cesium iron chloride (Cs3Fe2Cl9) in No. 164 was studied in r²SCAN+U+rVV10 (remark: has imaginary modes), where its frequency of the most unstable phonon mode equals -75 cm-1 and its highest lattice vibrational frequency equals 334 cm-1.

Within DFT-r2SCAN, Sr2Rh intermetallic in No. 225 (remark: has imaginary modes) is found to have a frequency of the most unstable phonon mode of -32 cm-1 and a highest lattice vibrational frequency of 149 cm-1.

Sr2CaWO6 in Pmmn was studied in DFT-r2SCAN (remark: has imaginary modes), where its frequency of the most unstable phonon mode equals -168 cm-1 and its highest lattice vibrational frequency equals 875 cm-1.

Ba2Y2Mn4O11 in Cmmm was studied in r²SCAN+U (remark: has imaginary modes), where its frequency of the most unstable phonon mode equals -147 cm-1, its highest lattice vibrational frequency equals 792 cm-1 and its maximum longitudinal phonon frequency at the Gamma point equals 777 cm-1.

potassium nickel oxide (K3NiO2) in No. 136 was studied in DFT-r2SCAN (remark: has imaginary modes), where its frequency of the most unstable phonon mode equals -25 cm-1, its highest lattice vibrational frequency equals 723 cm-1 and its maximum longitudinal phonon frequency at the Gamma point equals 720 cm-1.

AgNiO8S2 in No. 12 was studied in r²SCAN+U (remark: has imaginary modes), where its frequency of the most unstable phonon mode equals -75 cm-1.

Within DFT-r2SCAN, Ba3F2In2O5 in No. 139 (remark: has imaginary modes) is found to have a frequency of the most unstable phonon mode of -53 cm-1, a highest lattice vibrational frequency of 705 cm-1 and a maximum longitudinal phonon frequency at the Gamma point of 705 cm-1.

indium chromium molybdenum oxide (InCrMo2O8) in No. 164 was studied in r²SCAN+U (remark: has imaginary modes), where its frequency of the most unstable phonon mode equals -45 cm-1 and its highest lattice vibrational frequency equals 991 cm-1.

lithium osmium hydride (Li3OsH7) in No. 8 was studied in DFT-r2SCAN (remark: has imaginary modes), where its frequency of the most unstable phonon mode equals -160 cm-1, its highest lattice vibrational frequency equals 2183 cm-1 and its maximum longitudinal phonon frequency at the Gamma point equals 2183 cm-1.

barium tetrathiophosphate in No. 166 was studied in r²SCAN+rVV10 (remark: has imaginary modes), where its frequency of the most unstable phonon mode equals -35 cm-1, its highest lattice vibrational frequency equals 606 cm-1 and its maximum longitudinal phonon frequency at the Gamma point equals 606 cm-1.

BaCa2Ti2O7 in I4/mmm was studied in DFT-r2SCAN (remark: has imaginary modes), where its frequency of the most unstable phonon mode equals -111 cm-1, its highest lattice vibrational frequency equals 810 cm-1 and its maximum longitudinal phonon frequency at the Gamma point equals 773 cm-1.

Bi2OSe2 in No. 72 was studied in r²SCAN+rVV10 (remark: has imaginary modes), where its frequency of the most unstable phonon mode equals -54 cm-1, its highest lattice vibrational frequency equals 450 cm-1 and its maximum longitudinal phonon frequency at the Gamma point equals 447 cm-1.

Within DFT-r2SCAN, In2HfF11 in Ibam (remark: has imaginary modes) is found to have a frequency of the most unstable phonon mode of -50 cm-1 and a highest lattice vibrational frequency of 638 cm-1.

F11SrTe2 in No. 72 was studied in DFT-r2SCAN (remark: has imaginary modes), where its frequency of the most unstable phonon mode equals -289 cm-1 and its highest lattice vibrational frequency equals 659 cm-1.

Within DFT-r2SCAN, Li7O8RbSi2 in No. 12 (remark: has imaginary modes) is found to have a frequency of the most unstable phonon mode of -59 cm-1, a highest lattice vibrational frequency of 1006 cm-1 and a maximum longitudinal phonon frequency at the Gamma point of 1006 cm-1.

barium silver aluminum fluoride (BaAgAlF6) in No. 149 was studied in DFT-r2SCAN (remark: has imaginary modes), where its frequency of the most unstable phonon mode equals -53 cm-1, its highest lattice vibrational frequency equals 641 cm-1 and its maximum longitudinal phonon frequency at the Gamma point equals 641 cm-1.

Within r²SCAN+U, F5GeV in No. 15 (remark: has imaginary modes) is found to have a frequency of the most unstable phonon mode of -41 cm-1, a highest lattice vibrational frequency of 657 cm-1 and a maximum longitudinal phonon frequency at the Gamma point of 657 cm-1.

Within r²SCAN+U, CrFMoO4 in No. 129 (remark: has imaginary modes) is found to have a frequency of the most unstable phonon mode of -68 cm-1, a highest lattice vibrational frequency of 989 cm-1 and a maximum longitudinal phonon frequency at the Gamma point of 975 cm-1.

copper chromium sulfide (CuCr5S8) in No. 216 was studied in DFT-r2SCAN (remark: has imaginary modes), where its frequency of the most unstable phonon mode equals -17 cm-1 and its highest lattice vibrational frequency equals 377 cm-1.

Within DFT-r2SCAN, bismuth magnesium oxide (Bi4MgO8) in No. 2 (remark: has imaginary modes) is found to have a frequency of the most unstable phonon mode of -28 cm-1, a highest lattice vibrational frequency of 599 cm-1 and a maximum longitudinal phonon frequency at the Gamma point of 599 cm-1.

silver nickel vanadium sulfide (Ag2NiVS4) in No. 111 was studied in DFT-r2SCAN (remark: has imaginary modes), where its frequency of the most unstable phonon mode equals -45 cm-1.

barium yttrium gallium sulfide (BaYGaS4) in No. 11 was studied in r²SCAN+rVV10 (remark: has imaginary modes), where its frequency of the most unstable phonon mode equals -80 cm-1, its highest lattice vibrational frequency equals 425 cm-1 and its maximum longitudinal phonon frequency at the Gamma point equals 425 cm-1.

Within r²SCAN+U+rVV10, SrIn2TiF8 in P2/m (remark: has imaginary modes) is found to have a frequency of the most unstable phonon mode of -73 cm-1, a highest lattice vibrational frequency of 686 cm-1 and a maximum longitudinal phonon frequency at the Gamma point of 686 cm-1.

Within DFT-r2SCAN, barium zinc molybdenum oxide (BaZnMo2O8) in No. 164 (remark: has imaginary modes) is found to have a frequency of the most unstable phonon mode of -48 cm-1 and a highest lattice vibrational frequency of 973 cm-1.